DFT results

Compound  Space group  Case  Theory  Remark  Result
6-atom Re cluster on bare CoSi2(111), ending in a Si-Co-Si trilayer  -  best structure from the search, no reaction with the substrate  RPBE  the same calculation in r2SCAN+rVV10 missed its lab check; a much lower form counts as reacted only by a slightly stretched bond; rests on an intact structure that is metastable against reacting with the surface; the flat form isn't level  −E_form per atom of the adsorbed cluster, relative to isolated adatoms (positive = stable) -0.65 eV; energy per metal atom referenced to the bulk phase of the metal 1.29 eV; mean adsorption energy per atom relative to free atoms (positive = exothermic) 5.75 eV; energy required to break up into separate 4- and 2-atom clusters on the surface 1.06 eV; energy required to break up into separate 3- and 3-atom clusters on the surface 1.61 eV
monoclinic ZrO2  P21/c  Ta_Zr-Y_Zr pair, charge -1, spin 1/2, about C1 symmetry, nucleus: Zr with 7 O at 2.05 to 2.28 Å, 3.43 Å from the atom with the most spin  HSE06  not checked against measurements  quadrupolar coupling constant of ⁹¹Zr -23.6 MHz; EFG asymmetry (V_xx − V_yy)/V_zz 0.10
non-polar orthorhombic (Pbcn) HfO2 with S on 6.25% of the anion sites  -  Hf32O60S4 supercell, zero stress  r²SCAN+rVV10  not checked against measurements  energy referenced to the polar Pca21 structure 10.1 meV per formula unit
defect complex of N_O and H near the interface of amorphous Al2O3 on amorphous InGaZnO4  -  6.5 Å into the a-InGaZnO4 from interface 1  TASK  one site in one model; a metastable level in HSE06; the glass itself may hold the carrier; the passivant doesn't stay bonded at the defect; the same calculation in HSE06 missed its lab check  (+1/0) charge transition level above the VBM of amorphous InGaZnO4 0.09 eV
molybdenite (MoS2)  P63/mmc  Ta_Mo-H_i pair, 2H polytype, experimental lattice parameters, 0 charge state, C2v-symmetric  r2SCAN  -  average H–Mo bond length over 2 bonds to the defect H 1.828 Å; total magnetic moment (spin contribution) 0 μB
bare anatase TiO2(101)  -  etch step *OH + *OH → *O + H2O(g) (H2O forming from OH and a neighbouring OH; once the site has reacted with 2 HBr), 1.16 nm² cell  transition-state theory on rev-vdW-DF2//r²SCAN+rVV10  not checked against measurements; the initial surface may have a lower form; the products lie above the transition state  log10(k/s⁻¹) for barrier crossing at 25 °C 0.5; log10(k/s⁻¹) for barrier crossing at 250 °C 5.6; log10(k/s⁻¹) for barrier crossing at 600 °C 8.2
ScAl  Pm-3m  vacancy-mediated migration of silicon, Si on an Sc site next to an Sc vacancy, the lowest-energy complex having Si shifted to Al's site, μ limits set by elemental references or spontaneous vacancies, other phases excluded  optB86b-vdW on r²SCAN geometries  the same calculation in r2SCAN missed its lab check; the whole cell distorts, so it may depend on the cell's size; may not be converged with the cell's size; diffusion in real samples may be far faster  diffusion activation energy at the equilibrium vacancy concentration under Sc-rich conditions 1.94 eV; diffusion activation energy at the equilibrium vacancy concentration under Al-rich conditions 0.99 eV
Ti–O bond cleavage in the titanium silicate cluster model Ti(OSiH3)2(OH)–OSiH3 by HF with H3O⁺ in aqueous solution  -  extra explicit H2O: 3, etchant: 1 mol/L, preassociated, pathway: metal binds incoming ligand first  ωB97M-V/SMD//B3LYP-D4  this method missed its lab check; includes the metal's uptake of water; the metal may hold too few waters; forms with a further bridge, which can be much lower, were left out  electronic energy of the reactant complex relative to the isolated reactants -100.1 kJ mol⁻¹; ΔE_elec of TS1 (Ti–F formation, H transfer) vs. separated reactants -73.4 kJ mol⁻¹; electronic energy of the 1st intermediate (target bond intact, non-water ligand added to the metal) minus the sum of the electronic energies of the isolated reactants -118.3 kJ mol⁻¹; relative electronic energy of TS2 (H transfer, separated reactants as zero) -116.3 kJ mol⁻¹; IM2 electronic energy vs. isolated reactants (non-water ligand added to metal, target bond unbroken) -127.1 kJ mol⁻¹; electronic energy of the titanium–oxygen bond cleavage transition state (TS3) referenced to the infinitely separated reactants -84.3 kJ mol⁻¹
monoclinic HfO2  -  Ca_Hf-Cu_i pair, ground-state structure at each charge state q  DD-r²SCAN  not checked against measurements  P_min (q = -1, E_F at VBM), lowest principal value of the elastic dipole tensor P_ij (P > 0 for expansion) 13.2 eV; middle eigenvalue of the elastic dipole tensor, charge state -1, E_F at the valence band maximum (positive for lattice expansion) 19.4 eV; highest principal component of the elastic dipole tensor, P_max (charge state -1, Fermi level at the valence band maximum, positive for expansion of the host) 21.9 eV
surface reaction H2O2(ads) → OOH(ads) + H(ads) on Ir(111) precovered with 1.9 ethylcyclopentadienyl groups per nm²  -  supercell area of 1.61 nm²  RPBE//rev-vdW-DF2  it binds differently on the clean surface; the clean surface's cell may differ in width  coverage-induced shift of the transition-state energy from its clean-surface value, both relative to the gas phase 0.10 eV
amorphous InGaZnO4 with a surface OH density of 6.9 nm⁻²  -  band of the bend of OH bonded to two Zn (the lower in wavenumber of 2 such; one mode per cell) at the reacting site after the step O-H* + O-SiH2(NEt2)* → (O)2SiH2* + HNEt2 (earlier: SiH2(NEt2)2 binds at O-H and loses NEt2 as HNEt2), 1.2 nm² surface cell  rev-vdW-DF2  not checked against measurements; one small patch, and a learned potential made the glass; the product may have lower forms  IR intensity per cell with the field normal to the surface 0.0 km/mol
ordered Hf0.5Zr0.5O2  Pc  Y_Hf-H_i pair, polar orthorhombic phase, Hf and Zr in alternate (001) planes, charge 0, atom: O with 1 Zr at 2.06 Å, 1 Hf at 2.09 Å and 1 Y at 2.15 Å, 2.1 Å from the defect  r2SCAN  -  ground-state Bader charge of O -1.34 e; defect-induced change in the Bader charge on oxygen -0.02 e
amorphous In-Zn oxide (In:Zn = 1:3)  -  O atom (bonded to 4 Zn; 3.29 Å from the defect) at an O vacancy holding one H (charge +1; as H on metal; the missing O was bonded to 4 Zn; nearest metals Zn at 1.9 Å, Zn at 2.0 Å, Zn at 2.0 Å, Zn at 3.0 Å and Zn at 3.5 Å)  LAK on r²SCAN geometries  such values missed their lab check; a learned potential made the glass  C_Q(¹⁷O) 1.26 MHz
YAl3N4  Cm  Pt_Y defect, ordered alloy  r2SCAN  -  minimum Pt–N interatomic distance in charge state -1 1.97 Å; Pt dopant offset from the lattice site at q = -1 0.63 Å; minimum Pt–N interatomic distance in charge state -2 2.03 Å; Pt dopant offset from the lattice site at q = -2 0.65 Å
reaction chd* → cyclo[CH2CHCHCHCHCH]* + H* on Ru(0001) precovered with 1.9 (Cp) per nm²  -  1.59 nm² cell, chd: 1,3-cyclohexadiene  RPBE//rev-vdW-DF2  -  activation barrier relative to the adsorbed reactant 0.20 eV
Sr,W-codoped polar orthorhombic HfO2 (Pca2₁) with 3.12% Sr and 3.12% W on the cation sites  -  zero pressure, one Hf30SrWO64 SQS  r²SCAN+rVV10  -  average effective coordination number of O 3.3; mean bond distance of O to its bonded neighbours 2.122 Å